rev-vdW-DF2 gives Ge2Zn2SeTe3 (P3m1) an E_f of -0.10 eV/atom.
rev-vdW-DF2 gives V2Pt3S4Se6 (P3m1) (-0.75% biaxial strain in the (0001) plane) a cell volume per atom of 19.8 Å3/atom.
GFN1-xTB (tight binding) gives Mo3S5Se (P3m1) (remark: doubtful: it relaxed to a cell whose proportions differ from the given one's by over 8%) a B_0 of 51 GPa.
r²SCAN gives Pb6S2SeTe3 (Pmmm) (+0.75% biaxial strain in the (001) plane) a cell volume per atom of 31.8 Å3/atom.
HSE gives LaAgIn5 (P4/mmm) (-2.25% biaxial strain in the (001) plane) (remark: doubtful) a DOS within ~0.2 eV of E_F of 0.335 states/eV per atom.
GGA-PBEsol gives calcium metagermanate wollastonite (P-1) (+2.4% biaxial strain in the (001) plane, other dimensions held) (remark: doubtful) a directionally averaged hole effective mass (harmonic mean) of 6.104 m_e.
GGA-PBEsol gives Ni2Cu2InSb (P-6m2) an E_f of -0.04 eV/atom.
HSE predicts that In2Al5P6As (R3m) (+1.5% biaxial strain in the (11-20) plane, other dimensions held) has a theoretical energy band gap of 1.96 eV.